{"formula": "TaNi5PdAl", "sg": "P4/mmm", "xc": "EAM (force field)", "mixing enthalpy with respect to P4/mmm TaPd6Al and P4/mmm TaNi6Al [meV per atom]": 77.27}